Zr4NbHgCdTlB8 (P3m1), element: B by r²SCAN, initial state alone => mean initial-state estimate of the B 1s binding energy 187.87 eV, range of the initial-state estimates of B 1s over the sites 0.34 eV